Computed values

We ran DFT (r2SCAN) on the barium magnesium iridium oxide BaMgIrO<sub>6</sub> (#149) and found that its electron effective mass in the ab plane is 7.0 m0 and its electron effective mass along c is 5.0 m0. When CeOF<sub>2</sub> (#123) is calculated with DFT (r2SCAN), the electron effective mass in the ab plane is 9.9 m0. We ran r2SCAN+rVV10 on AgGe<sub>2</sub>AsSe<sub>6</sub> (#15) and found that its effective mass of electrons at an angle of 7° to the crystallographic c axis is 0.59 m0, its electron effective mass along [010] is 0.79 m0 and its m<sub>e</sub>* at 7° from the (100) plane normal is 0.94 m0. We ran DFT (r2SCAN) on Be<sub>2</sub>PN<sub>3</sub> (#36) and found that its electron effective mass along c is 0.42 m0, its m<sub>e</sub>* along a is 0.60 m0 and its electron effective mass along [010] is 0.83 m0. We ran DFT (r2SCAN) on NaErSi2O6 (C2/c) and found that its effective mass of electrons at an angle of 8° to the crystallographic c axis is 0.44 m0 and its m<sub>e</sub>* perpendicular to that axis is 0.47 m0. When Nd(SO4)(OH) (P21/c) is calculated with DFT (r2SCAN), the conduction-band effective mass at 18° from the normal to the (001) plane is 1.4 m0, the effective mass m<sub>n</sub>* for electrons 18° away from the a axis is 2.4 m0 and the electron effective mass along [010] is 9.2 m0. We ran DFT (r2SCAN) on the sodium silver ruthenium chloride NaAgRuCl<sub>6</sub> (#163) and found that its electron effective mass in the ab plane is 1.5 m0 and its electron effective mass along c is 43 m0. When V<sub>3</sub>SiS<sub>6</sub> (#193) is calculated with DFT (r2SCAN), the electron effective mass in the ab plane is 1.8 m0 and the electron effective mass along c is 1.0 m0. We ran r2SCAN+rVV10 on C6H4CdN6O8Pb2 (C2/c) and found that its m<sub>e</sub>* at 8° from the (100) plane normal is 1.2 m0, its effective mass of electrons at an angle of 8° to the crystallographic c axis is 5.9 m0 and its electron effective mass along [010] is 7.8 m0. When KU2(PO4)3 (R-3c) is calculated with r2SCAN+U, the electron effective mass in the ab plane is 17 m0 and the electron effective mass along c is 8.6 m0. When the manganese scandium neptunium oxide MnSc<sub>2</sub>NpO<sub>8</sub> (#65) is calculated with DFT (r2SCAN), the electron effective mass along c is 1.3 m0, the m<sub>e</sub>* along a is 3.4 m0 and the electron effective mass along [010] is 4.6 m0. When Hg3RuO2F6 (P-3m1) is calculated with r2SCAN+rVV10, the electron effective mass in the ab plane is 24 m0. When Rb2CdTiS4 (Pmmn) is calculated with r2SCAN+rVV10, the electron effective mass along [010] is 0.68 m0, the m<sub>e</sub>* along a is 1.2 m0 and the electron effective mass along c is 13 m0. When BiHfZrO6 (Cmm2) is calculated with DFT (r2SCAN), the m<sub>e</sub>* along a is 0.64 m0, the electron effective mass along [010] is 1.0 m0 and the electron effective mass along c is 3.6 m0. We ran r2SCAN+rVV10 on C<sub>12</sub>H<sub>11</sub>NO<sub>4</sub> (#2) and found that its electron effective mass along an axis tilted 4 degrees from [1−10] is 3.4 m0, its electron effective mass along an axis tilted 10 degrees from [110] is 9.7 m0 and its conduction-band effective mass at 6° from the normal to the (001) plane is 14 m0. We ran r2SCAN+rVV10 on CsCePo<sub>2</sub> (#166) and found that its electron effective mass in the ab plane is 14 m0. We ran DFT (r2SCAN) on the cesium potassium magnesium fluoride CsK<sub>2</sub>Mg<sub>2</sub>F<sub>7</sub> (#139) and found that its electron effective mass in the ab plane is 0.56 m0 and its electron effective mass along c is 0.71 m0. We ran r2SCAN+U on the silver manganese gold oxide AgMnAuO<sub>4</sub> (#74) and found that its electron effective mass along [010] is 2.8 m0, its electron effective mass along c is 4.3 m0 and its m<sub>e</sub>* along a is 4.9 m0. When SrY2TiN4 (Cmcm) is calculated with DFT (r2SCAN), the electron effective mass along c is 0.44 m0, the electron effective mass along [010] is 0.44 m0 and the m<sub>e</sub>* along a is 0.57 m0. We ran r2SCAN+rVV10 on Ba8As5Cl (I-4) and found that its electron effective mass in the ab plane is 1.1 m0 and its electron effective mass along c is 0.35 m0. When the thallium yttrium telluride TlYTe<sub>2</sub> (#166) is calculated with r2SCAN+rVV10, the electron effective mass in the ab plane is 0.42 m0 and the electron effective mass along c is 5.4 m0. When C<sub>12</sub>H<sub>14</sub>Cl<sub>2</sub>I<sub>4</sub>N<sub>2</sub>Pb (#14) is calculated with r2SCAN+rVV10, the electron effective mass along [010] is 0.35 m0 and the electron effective mass along c is 0.36 m0. When Rb2PmBiS4 (P2/m) is calculated with r2SCAN+rVV10, the electron effective mass along [010] is 0.21 m0, the m<sub>e</sub>* at 4° from the (100) plane normal is 0.72 m0 and the effective mass of electrons at an angle of 4° to the crystallographic c axis is 2.0 m0. We ran r2SCAN+rVV10 on C<sub>12</sub>H<sub>16</sub>Cl<sub>4</sub>N<sub>2</sub>Pd (#12) and found that its effective mass of electrons at an angle of 6° to the crystallographic c axis is 4.8 m0 and its electron effective mass along [010] is 6.0 m0. When C<sub>14</sub>H<sub>13</sub>Cl<sub>2</sub>NO<sub>4</sub> (#2) is calculated with r2SCAN+rVV10, the effective mass m<sub>n</sub>* for electrons 3° away from the a axis is 5.3 m0, the effective mass of electrons at an angle of 20° to the crystallographic c axis is 8.1 m0 and the effective electron mass at 19° to the b* axis is 14 m0. We ran DFT (r2SCAN) on the potassium sodium ruthenium fluoride KNaRuF<sub>6</sub> (#163) and found that its electron effective mass in the ab plane is 34 m0. When BaUON<sub>2</sub> (#123) is calculated with DFT (r2SCAN), the electron effective mass in the ab plane is 15 m0 and the electron effective mass along c is 12 m0. We ran r2SCAN+rVV10 on Rb3NaAg2Bi2 (Pm) and found that its electron effective mass along [010] is 0.19 m0, its electron effective mass along an axis tilted 4 degrees from [101] is 0.20 m0 and its electron effective mass along an axis tilted 2 degrees from [10−1] is 0.28 m0. We ran DFT (r2SCAN) on the magnesium zinc molybdenum nitride Mg<sub>2</sub>ZnMoN<sub>4</sub> (#121) and found that its electron effective mass in the ab plane is 0.40 m0 and its electron effective mass along c is 2.7 m0. We ran r2SCAN+rVV10 on Ba<sub>4</sub>PCl<sub>5</sub> (#71) and found that its m<sub>e</sub>* along a is 0.35 m0 and its electron effective mass along [010] is 0.39 m0. We ran DFT (r2SCAN) on the copper niobium fluoride CuNbF<sub>6</sub> (#148) and found that its electron effective mass in the ab plane is 6.5 m0 and its electron effective mass along c is 15 m0. We ran DFT (r2SCAN) on Ba<sub>3</sub>Bi<sub>2</sub>(PO<sub>4</sub>)<sub>4</sub> (#15) and found that its electron effective mass along c is 3.1 m0 and its electron effective mass along [010] is 11 m0.